Computed values

rhombohedral Li6UO6 [R-3m, #166], Cl_O defect, 1/24 substitution | hybrid DFT (HSE06) (remark: doubtful: it includes the strain energy of another functional's geometry) | substitutional energy 2.03 eV
orthorhombic ordered Zr0.4Ti0.6N(010) surface [Immm, #71], slab thickness = 4.4 Å | DFT (r2SCAN) | surface energy per unit area 1.49 J/m²
Sb2STe2, 2D form | LAK (remark: doubtful) | ionization potential 5.45 eV
monoclinic ordered Hf0.75Ti0.25O2 [Pm, #6], La_Hf defect (site 3 of 3), 1/12 substitution | WC | total spin magnetic moment of the cell 1 Bohr magnetons | largest atomic spin magnetic moment 0.457 Bohr magnetons
Zr2Co3Al [P63/mmc], (10-10) surface, 13.1 Å film | DFT (r2SCAN) | D(E) averaged from about 0.2 eV below to about 0.2 eV above E_F 0.921 states/eV per atom
tetragonal Rh2CoSn(100) surface [I4/mmm, #139], slab thickness = 6.0 Å | DFT (PBEsol) | electron work function 4.67 eV
tetragonal Pd5Ni2(100) surface [I4/mmm, #139], slab thickness = 6.7 Å | DFT (LDA) | D(E) averaged from about 0.2 eV below to about 0.2 eV above E_F 1.920 states/eV per atom | spin polarisation of the electronic states near the Fermi level -37.53 % | largest atomic spin magnetic moment 0.895 Bohr magnetons
rhombohedral BaCu2In(11-20) surface [R-3m, #166], slab thickness = 9.0 Å | DFT (LDA) | calculated electronic band gap 0.00 eV